[r2SCAN on HSE06 geometries] monoclinic zirconia, Cl incorporated on the O sublattice adjacent to Y incorporated on the Zr sublattice (ClO–YZr), charge +1, spin 1/2, on the O site with 3 Zr at a mean 2.09 Å, about C1 symmetry (remark: this charge is never the stable one): total spin population on the Cl atoms = 0.15 electrons, total spin population on the O atoms = 0.87 electrons, total spin population on the Y atoms = 0.00 electrons, total spin population on the Zr atoms = -0.01 electrons
[DD-PBE0 on HSE06 geometries] monoclinic gallium oxide, Cl incorporated on the O sublattice adjacent to Fe incorporated on the Ga sublattice (ClO–FeGa), charge +1, spin 5/2, on the O site with 3 Ga at a mean 1.91 Å and the Ga site with 6 O at a mean 2.00 Å, about C1 symmetry: total spin population on the Cl atoms = 0.06 electrons, total spin population on the Fe atoms = 4.29 electrons, total spin population on the Ga atoms = 0.03 electrons, total spin population on the O atoms = 0.62 electrons